Calculated properties

1. interstitial C near the interface of SiO2 on 4H-SiC(11-20), 4.7 Å into the amorphous SiO2 from interface 1, bonded to 2 O + 1 Si at charge +2, bonded to 1 O + 2 Si at charge -2: HSE06 (remark: one site in one model; includes a wider rearrangement of the stack; not converged with the cell's size; its depth differs with its charge; this method missed its lab check) thermodynamic transition level ε(0/-1) relative to the 4H-SiC valence band maximum 2.59 eV, 0/-1 transition level below the CBM of 4H-SiC 0.55 eV
2. 3R-MoS2 (R3m), interstitial B: r2SCAN+rVV10 Bader charge on B for defect charge state q = -2 0.29 e